First-principles data

We ran r²SCAN+rVV10 on the lead aluminum chloride PbAl2Cl8 in C2/c and found that its electron effective mass is 2.70 m_e.
We ran r²SCAN on the mercury cadmium fluoride HgCd2F6 in P4_2/mnm and found that its electron effective mass is 0.45 m_e.
When C8H26O4Pt2 in P-1 is calculated with r²SCAN+rVV10, the electron effective mass is 2.80 m_e.
When the magnesium zinc nickel oxide Mg14ZnNiO16 in Pmmm is calculated with r²SCAN+U, the electron effective mass is 16.00 m_e.
When CrGeMnO6 in P4_2nm is calculated with r²SCAN+U, the electron effective mass is 21.00 m_e.
When carbon disulfide (CS2) in Cmce is calculated with r²SCAN+rVV10, the electron effective mass is 1.40 m_e.
When C14H28N2O6 in P-1 is calculated with r²SCAN+rVV10, the electron effective mass is 27.00 m_e.
We ran r²SCAN on the strontium scandium fluoride SrScF5 in Immm and found that its electron effective mass is 4.00 m_e.